Computed values

crystal & space group & case & functional & remark & result \\
\hline
zinc sulfide ZnS & #216 & CTB on (111), rotation twin, with 2×10²⁰ mobile holes per cubic centimetre & r²SCAN & - & excess volume per unit fault area, ΔV/A 0.011 angstrom \\
the aqueous cleavage of the Zr-N bond of ZrF3-NHZr(OH)3 (a cluster model of the oxidised surface of a nitride of Zr) by H2O2 (keeping its O-O bond) & - & 3 further explicit waters, etchant at 1 mol/L, an alternative to the lowest path found, a path on which the metal first binds the new group & PBE0-D3(BJ)/SMD//B3LYP-D4 & this method missed its lab check; the metal has fewer neighbors than in many solids, so may react far more easily than its film; the metal may hold too few waters; ωB97M-V's barriers on metals are below measured ones; forms with a further bridge, which can be much lower, were left out & free energy of activation ΔG$_{act}$ (25 °C, max. rise from reactants or any prior minimum) 49.6 kJ/mol \\
B-substituted wurtzite AlN (16.7% cation-site substitution) & - & (0001) film, equibiaxial strain +2%, one SQS realization, cell contents Al$_{40}$B$_8$N$_{48}$ & HSE06 on r²SCAN+rVV10 geometries & this method missed its lab check & calculated band-gap energy (counting any defect levels) 5.42 eV \\
freestanding (111)-oriented monoclinic ZrO$_2$ (P21/c) thin film with a thickness of 3 cation layers & - & in-plane lattice constants optimized, areas taken before relaxation, unpassivated & r²SCAN+rVV10 & not checked against measurements & E$_{surf}$ (mean of both faces) 1.44 J m-2; E − E(bulk monoclinic P21/c) 739.0 meV per cation; absolute electrostatic potential energy difference between the vacuum regions on either side of the slab 0.00 eV \\
gaseous AlCl(OMe) & - & name: chloro(methoxo)aluminium & binary-encounter-Bethe (BEB) theory on Hartree-Fock orbitals with an ωB97M-V threshold & not checked against measurements & total electron-impact ionization cross section at 10 eV 0.234 Å²; total electron-impact ionization cross section at 12 eV 0.525 Å²; total electron-impact ionization cross section at 15 eV 1.61 Å²; total electron-impact ionization cross section at 20 eV 3.88 Å²; total electron-impact ionization cross section at 30 eV 7.06 Å²; total electron-impact ionization cross section at 50 eV 9.62 Å² \\
the reaction hfac* + CH3OH* → Hhfac* + CH3O* on Rh(111) & - & Hhfac: hexafluoroacetylacetone (enol), hfac: hexafluoroacetylacetonate & RPBE//rev-vdW-DF2 & a lower minimum lies just before the saddle; no saddle was found on the path & activation energy along the proposed path, from separately adsorbed reactants 0.35 eV \\
wurtzite GaN with Mg on 8.33% of the cation sites and Zr on 8.33% of the cation sites & - & (0001) film at 0% biaxial strain, one quasi-random Ga40Mg4Zr4N48 cell & r²SCAN & not checked against measurements & k$_t$^2 3.8 % \\
surface reaction HI(ads) → H(ads) + I(ads) on Al-terminated Al$_3$Ti(110) & - & - & RPBE//rev-vdW-DF2 & the saddle has no imaginary mode on a rigid slab & E$_{TS}$ − E$_{IS}$, with the adsorbed reactant as initial state 0.03 eV; TS energy vs. gas-phase reactant 0.05 eV \\
gas-phase reaction MoCl(CO)$_3$⁻ → MoCl(CO)$_2$⁻ + CO & - & - & ωB97M-V//ωB97X-D3(BJ) & not checked against measurements & ΔE$_{diss}$(0 K) 2.62 eV \\
gas-phase reaction Al(CH3)2F → Al(CH2)F + CH4 & - & - & RPBE//PBE0-D3(BJ) & not checked against measurements & reaction enthalpy Δ$_r$H at T = 298 K 261.1 kJ/mol \\
bare TiN(100) & - & Si atom (bonded to 2 H and 2 Cl, and to N of the surface) of intact adsorbed SiH2Cl2, coverage 0.86 per nm² & r²SCAN on r²SCAN+rVV10 geometries & at best metastable, as a reacted form is lower & net Bader charge of the silicon atom in the ground state 2.78 e; QTAIM charge of Si in the presence of the core hole, including the hole's charge 1.80 e; number of electrons gained by the adsorbate on core-hole formation from Bader analysis, which overestimates the charge transfer 1.04 \\
aqueous equilibrium [In(HO2)(H2O)5]²⁺ + HO2⁻ ⇌ [In(HO2)2(H2O)5]⁺ & - & ligand, in any protonation state: peroxide & PBE0-D3(BJ)/SMD//B3LYP-D4 with no outer waters & the same calculation in ωB97M-V/SMD missed its lab check; the method's mean absolute error on like measurements is 8.8 log units & log stability constant (log₁₀ K) at 25 °C 11.6 \\